intermetallic CrCo2Zn2 (space group I4/mmm, no. 139), neutral antisite Co on the Cr sublattice, calculated in a cell of 25 atoms; r²SCAN; density of states within about 0.4 eV of the Fermi level: 0.734 states/eV per atom
intermetallic TaMo15 (space group Pm-3m, no. 221), neutral Mo vacancy (site 1 of 4), calculated in a cell of 32 atoms; r²SCAN; density of states within about 0.4 eV of the Fermi level: 0.597 states/eV per atom
intermetallic RuCu3Al8 (space group Pm-3m, no. 221), Fe replacing Al, sublattice concentration 1/32; HSE; density of states within about 0.4 eV of the Fermi level: 0.324 states/eV per atom; spin polarisation near the Fermi level: -3.58 %; net spin moment of the cell: 3.262 μB; largest spin moment on one atom: 3.460 μB
intermetallic YAu5 (space group F-43m, no. 216); DFT-LDA; density of states within about 0.4 eV of the Fermi level: 0.493 states/eV per atom
intermetallic Nb8V (space group I4/mmm, no. 139), W replacing Nb (14-fold site), doped with 6.25% tungsten; GGA-PBEsol; density of states within about 0.4 eV of the Fermi level: 1.349 states/eV per atom
intermetallic Ru3Ni2Al5 (space group P2/m, no. 10); DFT-LDA; density of states within about 0.4 eV of the Fermi level: 0.314 states/eV per atom
intermetallic Ru4Pt (space group P63/mmc, no. 194); HSE; density of states within about 0.4 eV of the Fermi level: 0.735 states/eV per atom; shear modulus (Hill average): 152.7 GPa; Young's modulus (Hill average): 398.2 GPa; elastic constant C11: 577.1 GPa; elastic constant C12: 239.2 GPa; elastic constant C13: 202.2 GPa
intermetallic LaCu2Au (space group Cmcm, no. 63); r²SCAN; density of states within about 0.4 eV of the Fermi level: 0.509 states/eV per atom; shear modulus (Hill average): 25.66 GPa; Young's modulus (Hill average): 69.64 GPa; energy of mixing from LaAu3 and LaCu3 in the P63/mmc structure: -29.84 meV/atom; Poisson's ratio (Hill average): 0.357; longitudinal speed of sound in a polycrystal: 3.485 km/s